compound & case & theory & remark & NQCC C_Q for ¹⁷O [MHz] & asymmetry parameter η of the electric field gradient tensor \\
\hline
low-density amorphous structure of InGaZnO$_{4}$ at 5.24 grams per cubic centimetre & O atom (neighbours Ga at 1.77 Å (which has 4 O), Zn at 1.96 Å (4 O), Zn at 1.97 Å (4 O); 2.96 Å from the defect) at an O vacancy holding one H (charge +1; as H on metal; the missing O was bonded to 2 Ga and 1 Zn; nearest metals Ga at 1.8 Å, Zn at 2.0 Å, Ga at 2.7 Å, Zn at 3.1 Å and Zn at 3.6 Å) & LAK on r2SCAN geometries & such values missed their lab check; a learned potential made the glass; the sign means little, as η is near 1 & -4.33 & 0.97 \\